Calculated properties

compound & symmetry & method & result \\
\hline
ScUTe3 & Cmcm & r2SCAN+rVV10 & plasma frequency 0.76 eV; rms Fermi velocity 2.12 ×10⁵ m/s; resistivity times mean free path 205 ×10⁻¹⁶ Ω m²; lowest plasma frequency 0.55 eV; highest plasma frequency 1.05 eV; resistivity times mean free path along best axis 108 ×10⁻¹⁶ Ω m² \\
Au$_{3}$Cu$_{3}$Pd & R$\bar{3}$ & r²SCAN & plasma frequency 6.83 eV; rms Fermi velocity 9.32 ×10⁵ m/s; resistivity times mean free path 10.2 ×10⁻¹⁶ Ω m²; lowest plasma frequency 6.77 eV; highest plasma frequency 6.94 eV; resistivity times mean free path along best axis 9.85 ×10⁻¹⁶ Ω m² \\
Pd$_{4}$Mg$_{2}$La$_{3}$ & C2/m & r²SCAN & plasma frequency 2.91 eV; rms Fermi velocity 3.44 ×10⁵ m/s; resistivity times mean free path 21.8 ×10⁻¹⁶ Ω m²; lowest plasma frequency 2.36 eV; highest plasma frequency 3.28 eV; resistivity times mean free path along best axis 18.7 ×10⁻¹⁶ Ω m² \\
Sn$_{4}$NiCoLa$_{2}$ & Amm2 & r²SCAN & plasma frequency 2.02 eV; rms Fermi velocity 3.38 ×10⁵ m/s; resistivity times mean free path 44.7 ×10⁻¹⁶ Ω m²; lowest plasma frequency 1.52 eV; highest plasma frequency 2.31 eV; resistivity times mean free path along best axis 34.7 ×10⁻¹⁶ Ω m² \\
PtNi$_{4}$V$_{3}$ & I4/mmm & r²SCAN & plasma frequency 2.83 eV; rms Fermi velocity 2.00 ×10⁵ m/s; resistivity times mean free path 14.2 ×10⁻¹⁶ Ω m²; lowest plasma frequency 2.76 eV; highest plasma frequency 2.86 eV; resistivity times mean free path along best axis 13.6 ×10⁻¹⁶ Ω m² \\
Au$_{5}$Mn$_{3}$ & P4/mmm & r²SCAN & plasma frequency 5.15 eV; rms Fermi velocity 7.23 ×10⁵ m/s; resistivity times mean free path 14.1 ×10⁻¹⁶ Ω m²; lowest plasma frequency 3.51 eV; highest plasma frequency 5.80 eV; resistivity times mean free path along best axis 11.5 ×10⁻¹⁶ Ω m² \\
InZn$_{3}$Ag$_{4}$La$_{2}$ & P$\bar{4}$m2 & r²SCAN & plasma frequency 4.75 eV; rms Fermi velocity 5.18 ×10⁵ m/s; resistivity times mean free path 12.1 ×10⁻¹⁶ Ω m²; lowest plasma frequency 4.10 eV; highest plasma frequency 5.04 eV; resistivity times mean free path along best axis 10.5 ×10⁻¹⁶ Ω m² \\
Zn$_{2}$Pt$_{9}$Cr & P4/mmm & r²SCAN & plasma frequency 3.84 eV; rms Fermi velocity 3.15 ×10⁵ m/s; resistivity times mean free path 11.5 ×10⁻¹⁶ Ω m²; lowest plasma frequency 3.52 eV; highest plasma frequency 3.98 eV; resistivity times mean free path along best axis 10.7 ×10⁻¹⁶ Ω m² \\
Y$_{2}$CaCSb & P4/mmm & r²SCAN & plasma frequency 3.44 eV; rms Fermi velocity 5.22 ×10⁵ m/s; resistivity times mean free path 22.2 ×10⁻¹⁶ Ω m²; lowest plasma frequency 3.30 eV; highest plasma frequency 3.70 eV; resistivity times mean free path along best axis 20.2 ×10⁻¹⁶ Ω m² \\
YScPdPt & F-43m & r²SCAN & plasma frequency 5.97 eV; rms Fermi velocity 6.75 ×10⁵ m/s; resistivity times mean free path 9.55 ×10⁻¹⁶ Ω m² \\
Mo$_{6}$WTa & P4/mmm & r²SCAN & plasma frequency 5.98 eV; rms Fermi velocity 7.69 ×10⁵ m/s; resistivity times mean free path 11.5 ×10⁻¹⁶ Ω m²; lowest plasma frequency 5.95 eV; highest plasma frequency 6.02 eV; resistivity times mean free path along best axis 11.0 ×10⁻¹⁶ Ω m² \\
ZnTi$_{2}$HfN & P4/mmm & r²SCAN & plasma frequency 3.13 eV; rms Fermi velocity 3.20 ×10⁵ m/s; resistivity times mean free path 17.6 ×10⁻¹⁶ Ω m²; lowest plasma frequency 3.10 eV; highest plasma frequency 3.19 eV; resistivity times mean free path along best axis 17.5 ×10⁻¹⁶ Ω m² \\